First-principles data

Co2PdAl3 (P4/mmm), (110) surface, 7.9 Å film by PBEsol → specific surface energy 2.16 J/m^2
CoPd3Ni3 (Imm2), (110) surface, 10.6 Å film by EAM (force field) → specific surface energy 1.56 J/m^2